First-principles data

1. gaseous SiCl3(OMe), name: trichloro(methoxy)silane: ωB97M-V//ωB97X-D3(BJ) (remark: not checked against measurements) first vertical ionization energy 11.38 eV, adiabatic IP 10.60 eV, adiabatic electron affinity EA_ad 0.32 eV, vertical electron detachment energy of the anion 2.49 eV
2. gaseous B(SH)3, name: tris(sulfanyl)borane: PBE0-D3(BJ)//ωB97X-D3(BJ) (remark: not checked against measurements) first vertical ionization energy 9.59 eV, adiabatic IP 9.44 eV